Calculated properties

Calculations on a Mg–Na defect pair (MgCu–NaCu) in cubic copper(I) oxide (Cu2O) (Pn-3m) (charge +1, atom: Mg with 4 O at 1.96 to 2.07 Å, part of the defect) with HSE06 ΔSCF on r2SCAN geometries (remark: such values missed their lab check, which had only other elements; the frozen core may make Mg's shifts 10 to 20% too large) yield a Mg 2p core-level binding energy shift relative to substitutional Mg on the Cu site in charge state +1 of -0.14 eV.

Calculations on gaseous Mo(CO)3(PH3) (name: tricarbonyl(phosphine)molybdenum) with G0W0@ωB97X-D3(BJ)//ωB97X-D3(BJ) (remark: not checked against measurements) yield a vertical ionization energy from occupied level 1 (counted from the HOMO, degenerate levels as one) of 7.6 eV, a vertical ionization energy from occupied level 2 (counted from the HOMO, degenerate levels as one) of 7.7 eV, a vertical ionization energy from occupied level 3 (counted from the HOMO, degenerate levels as one) of 11.5 eV, a vertical ionization energy from occupied level 4 (counted from the HOMO, degenerate levels as one) of 13.8 eV, a vertical ionization energy from occupied level 5 (counted from the HOMO, degenerate levels as one) of 14.3 eV and a vertical ionization energy from occupied level 6 (counted from the HOMO, degenerate levels as one) of 14.3 eV.

Calculations on the reaction O-H* + O-SiH2Me* → (O)2SiHMe* + H2 (later ligand exchange; following O-H* + SiH3Me → O-SiH2Me* + H2; the grafted Si is bonded to one O of the surface) on amorphous SiO2 with 4.1×10¹⁴ OH/cm² (1.45 nm² cell) with RPBE//r2SCAN+rVV10 (remark: r2SCAN+rVV10 missed its lab check on barriers; one patch of a glass that a learned potential made) yield an Ea of 1.45 eV and a reverse activation energy from the adsorbed products of 2.08 eV.

With r²SCAN, we obtain for a suspended (110)-oriented film, 1.3 nm in thickness, of cubic scandium trialuminide (Al3Sc) (Pm-3m) (9 atomic layers, both faces Al-terminated, with 4.2 N atoms/nm² adsorbed in an ordered layer on the top face) a vertical distance of nitrogen above the slab's uppermost atom of 0.26 Å, a smallest N adatom–Al nearest-neighbour separation of 1.76 Å and a smallest N adatom–Sc nearest-neighbour separation of 2.19 Å.

Calculations on the bcc-Mo Σ11[1-10](113) STGB with Ag impurities (substituting for Mo, 1.01 solute atoms per nm²) with r²SCAN yield a minimum Ag-Mo distance of 2.81 Å, a Bader charge of the Ag solute of -0.35 e and an expansion normal to the boundary relative to the clean boundary of 0.02 Å.

Calculations on a C atom (bonded to 3 H and Al; one of 2 alike) of intact adsorbed AlMe2Cl on monoclinic HfO2(-111) fluorinated to 18.3 F atoms/nm² (coverage 0.76 per nm²) with r2SCAN ΔSCF on r2SCAN+rVV10 geometries (remark: not checked against measurements; the surface is metastable, as it has a lower form; a bond of the surface opens) yield a shift in C 1s binding energy from that of C bonded to 3 H and Al in gas-phase dimethylaluminum chloride (DMAC) of -1.07 eV, a carbon 1s initial-state core-level shift relative to C bonded to 3 H and Al in gaseous AlMe2Cl of -0.17 eV and a C 1s core-level shift, final-state (screening) term, referenced to C bound to 3 H and Al in gaseous Al(CH3)2Cl of -0.90 eV.

With RPBE//r2SCAN+rVV10, we obtain for the reaction Cr* + 3 F* + HCl(g) → Cr vacancy + CrF2Cl(g) + HF(g) at a top Cr atom (originally bonded to 5 F) on fivefold-coordinated site on CrF3(01-12) (1.27 nm² cell) (remark: r2SCAN+rVV10 missed its lab check on which materials etch; includes a rearrangement of the surface) an overall energy of reaction per atom etched of 2.97 eV.

With LAK on r2SCAN geometries, we obtain for a Ga atom (bonded to 4 O; 3.63 Å from the defect) at an O vacancy holding one H (charge +1; as H on metal; the missing O was bonded to 2 Ga; nearest metals Ga at 1.8 Å, Ga at 2.0 Å, Ga at 2.7 Å, In at 3.3 Å and In at 3.6 Å) in amorphous In-Ga oxide (In:Ga = 1:2) (remark: such values missed their lab check; a learned potential made the glass) a ⁷¹Ga quadrupole coupling constant (C_Q) of 20.4 MHz.

With CCSD(T)//ωB97X-D3(BJ), we obtain for the gas-phase reaction Sn(CH3O)(CH3)3 + CH3OH → Sn(CH3O)2(CH3)2 + CH4 a molar reaction enthalpy ΔrH at T = 298 K of -56.7 kJ/mol.

With HSE06 ΔSCF on r2SCAN geometries, we obtain for N on O's site next to interstitial Cu in α-Al2O3 (R-3c) (charge 0, atom: N with 4 Al at 1.85 to 1.97 Å and 1 Cu at 1.92 Å, part of the defect) (remark: such values missed their lab check) a N 1s core-level binding energy shift relative to substitutional N on the O site in charge state -1 of 1.16 eV.

With optB88-vdW//rev-vdW-DF2, we obtain for Ti(cyclo[CCHCHCHCH])* dissociation on N/Ti-terminated TiN(100) (yielding Ti* + cyclo[CCHCHCHCH]*) (remark: the same calculation in rev-vdW-DF2 missed its lab check) a transition-state energy relative to the adsorbed reactant of 2.87 eV.

With r²SCAN, we obtain for extra O atom at an interstitial site near the amorphous HfO2/amorphous InGaZnO4 interface (5.5 Å into the amorphous HfO2 from interface 2, bonded to 2 Hf + 1 O at charge +2, bonded to 3 Hf at charge -2, Fermi level at the VBM of amorphous InGaZnO4, against O2 molecules) (remark: one site in one model; the defect moves or rebonds away from this site; not checked against measurements) a formation energy of the +2 charge state of -0.15 eV and a formation energy of the 0 charge state of 0.58 eV.